cubic NbNa$_3$O$_4$ (P-43m) | r2SCAN meta-GGA | enthalpy of formation: -2.36 eV atom⁻¹
orthorhombic Fe$_2$Co$_2$Sr$_4$O$_{11}$ (Fmmm) | r2SCAN+U | enthalpy of formation: -2.15 eV atom⁻¹
Mo3B (Cmcm) | r2SCAN meta-GGA | enthalpy of formation: -0.24 eV atom⁻¹
orthorhombic Ga$_4$NiY (Cmcm) | r2SCAN meta-GGA | shear modulus of elasticity: 53 GPa | modulus of elasticity in tension: 135 GPa
orthorhombic CmBO$_3$ (Cmc2$_1$) | r2SCAN meta-GGA | enthalpy of formation: -3.09 eV atom⁻¹
rhombohedral OsULiO$_6$ (R3) | r2SCAN+U | enthalpy of formation: -2.24 eV atom⁻¹
hexagonal SnPtLu (P-62m) | DFT (PBE) | enthalpy of formation: -1.03 eV atom⁻¹
monoclinic CrMnCa$_2$O$_6$ (P2$_1$/c) | r2SCAN+U | average volume per atom: 10.4 Å3/atom